Computed values

When the recoil ejection of HfBr from the surface of amorphous HfO2 with 2 Br substituted for each O at 2.5 per nm², from the bare surface (kick along the outward normal to the group HfBr as a whole with ligands that it shared with its neighbours, which has 3 Hf-O, 3 Hf-Br and 1 Br-Hf bonds to the surface and whose Hf lies 1.62 Å below the highest atom, 1.19 nm² cell at 0 K, one trajectory after a recoil of 20.29 eV) is calculated with r²SCAN molecular dynamics (remark: a learned potential made the glass), the polar ejection angle θ of HfBr4 at the moment of escape is 13 degrees, the in-plane translational energy of HfBr4 on leaving the surface is 0.15 eV, the rovibrational kinetic energy of HfBr4 as it clears the surface is 3.26 eV, the kinetic energy in the slab upon escape of the HfBr4 species is 2.05 eV and the largest substrate-atom displacement u_max at the instant the emitted HfBr4 gets clear is 2.48 Å.

When an O atom (bonded to 1 Ga and 3 Zn; 3.10 Å from the defect) at an O vacancy holding one H (charge +1; as H on metal; the missing O was bonded to 1 Ga and 3 Zn; nearest metals Ga at 1.9 Å, Zn at 2.0 Å, Zn at 2.5 Å, Zn at 2.6 Å and Zn at 3.5 Å) in amorphous gallium-zinc oxide (1:2 Ga:Zn) is calculated with LAK on r²SCAN geometries (remark: such values missed their lab check; a learned potential made the glass), the ¹⁷O QCC (C_Q) is -2.74 MHz.

We ran RPBE-D3(0) on r²SCAN+rVV10 geometries on one C atom on free-standing graphene with a divacancy whose 4 rim atoms are replaced by N (remark: r2SCAN+rVV10 missed the one such barrier measured; only between two bound sites, not for getting free; leaving the opening costs more; changing places with one of the sheet's atoms may be far easier; partly strain, at r2SCAN+rVV10's lattice constant) and found that its permeation barrier across the sheet relative to the landing site is 0.14 eV.

When interstitial Ti in diamond-cubic Ge in Fd-3m (at the measured lattice, charge +1, spin 3/2, about Td symmetry, nucleus: Ge with 4 Ge at 2.44 to 2.45 Å, 4.71 Å from the atom with the most spin, mean of 12 alike) is calculated with PBEsol on HSE06 geometries, the Voronoi atomic spin population ρ is 0.007 electrons.

When an O atom (bonded to 3 Ga; to 1 In and 3 Ga without the defect; 3.55 Å from the defect) at an O vacancy (charge +2; the missing O was bonded to 1 In and 2 Ga; nearest metals Ga at 2.1 Å, Ga at 2.2 Å, In at 2.9 Å, In at 3.3 Å and Ga at 3.4 Å) in amorphous indium-gallium oxide (1:2 In:Ga) is calculated with HSE06 on r²SCAN geometries (remark: such values missed their lab check; a learned potential made the glass), the ¹⁷O QCC (C_Q) is 5.91 MHz.

When the ligand transfer Cl* + Zn(C2H5)2 → C2H5* + ZnCl(C2H5), which hands C2H5 to a top Mg atom (originally bonded to 5 Cl) on MgCl2(10-14) (1.56 nm² cell) is calculated with RPBE//r²SCAN+rVV10 (remark: r2SCAN+rVV10 missed its lab check on barriers; a lower path may exist; the product has a lower form; the saddle may be that of another motion), the largest cumulative energy rise from any state to a later one on the reaction and desorption pathway is 1.77 eV.

When V on W's site at the 1/2⟨111⟩ screw dislocation in W in Im-3m (Burgers vector 1/2⟨111⟩, line along ⟨111⟩, one defect per 8.2 Å of line) is calculated with r²SCAN on PBEsol geometries (remark: this method missed its lab check), the segregation energy to the dislocation, sign chosen so that positive means attraction is 0.05 eV.

We ran r²SCAN+rVV10 with HSE06 band edges on Mo substituting for Ga in tetragonal ordered Ga0.5Al0.5Sb in P-4m2 (an ordered alloy) (remark: spin-orbit coupling matters here, and is left out; less sure for a partly filled d or f shell) and found that its trap level E_t − E_v (+/0) is 0.65 eV and its trap depth E_c − E_t (+/0) is 0.45 eV.